Formula, Case, Method, Remark, Result
Si(100)-(2×1) passivated with one Cl per dimer atom (two per dimer), "etch step Cl2(g) → Cl (near the surface, with no covalent bond to it) + Cl (on a further Si), with none of the surface's bonds parted (the first reaction of Cl2 near the Si-Ge back bond of (*Ge)SiCl3; once the site has reacted with 2 Cl2; Ge in place of three of the site's Si neighbours), A = 1.18 nm² per surface cell", r2SCAN+rVV10, not checked against measurements; includes the strain of a crowded layer, binding energy of the reactant on the surface before reaction (negative if bound) -0.20 eV
α-cristobalite SiO2(101) with 4.9 single silanols per nm², "reaction O-H* + MoCl5 → O-MoCl4* + HCl (first ligand exchange), 1.63 nm² cell", rev-vdW-DF2//r2SCAN+rVV10, not checked against measurements, "pre-reaction adsorption energy, negative when bound -0.77 eV; net reaction energy including product desorption, from separated reactants to separated products -0.44 eV; reaction energy excluding product desorption (separated reactants to adsorbed products) -0.84 eV; E_des of the gaseous product 0.40 eV"
β-Si3N4(0001) with 6.0 NH2 and 6.0 NH per nm², "reaction N-SiH2(NEt2)* + H → N-SiH2(NEtCHMe)* + H2 (hydrogen abstraction by a radical; following N-H* + SiH2(NEt2)2 → N-SiH2(NEt2)* + HNEt2; the grafted Si is bonded to one NH of the surface), 1.50 nm² cell", ωB97M-V//r2SCAN+rVV10, not checked against measurements, "pre-reaction adsorption energy, negative when bound 0.20 eV; net reaction energy including product desorption, from separated reactants to separated products -0.49 eV; reaction energy excluding product desorption (separated reactants to adsorbed products) -0.53 eV; E_des of the gaseous product 0.04 eV"
"2×1-reconstructed Si(001), otherwise Cl-terminated", "reaction GeCl2(g) → GeCl2* (addition to dangling bonds; the Ge atom bridges the two sites) at the two atoms of one dimer (bare Ge and bare Ge), lateral cell area of 2.36 nm²", r2SCAN+rVV10, not checked against measurements; one of the step's bonds has already formed, "pre-reaction adsorption energy, negative when bound -0.88 eV"